r2SCAN+rVV10 run on In2SnTe3 in P3m1, no. 156 finished: total magnetic moment per atom = 0.00 μB/atom
DFT (r2SCAN) run on MoTe in P6_3/m, no. 176 finished: total magnetic moment per atom = 0.00 μB/atom
hybrid DFT (HSE06) run on BO6Sb3 in P-1, no. 2 finished: total magnetic moment per atom = 0.00 μB/atom
r2SCAN+rVV10 run on AsGaGe4 in P3m1, no. 156 finished: total magnetic moment per atom = 0.00 μB/atom
hybrid DFT (HSE06) run on BiLaO4 in C2/c, no. 15 finished: total magnetic moment per atom = 0.00 μB/atom
DFT (r2SCAN) run on AlHfTe3 in R-3, no. 148 finished: total magnetic moment per atom = 0.00 μB/atom
DFT (PBEsol) run on HfTiNb2C2N2 in P4/mmm finished: total magnetic moment per atom = 0.00 μB/atom
r2SCAN+rVV10 run on ZnInOF3 in Amm2 finished: total magnetic moment per atom = 0.00 μB/atom
optB88-vdW run on MoSeTe in R3m, no. 160 finished: total magnetic moment per atom = 0.00 μB/atom
DFT (LDA) run on AuCu3Ti in Cm, no. 8 finished: total magnetic moment per atom = 0.00 μB/atom
DFT (r2SCAN) run on La3Ni3Si7 in Amm2, no. 38 finished: total magnetic moment per atom = 0.00 μB/atom
DFT (r2SCAN) run on AuBa2Pt2 in Immm, no. 71 finished: total magnetic moment per atom = 0.00 μB/atom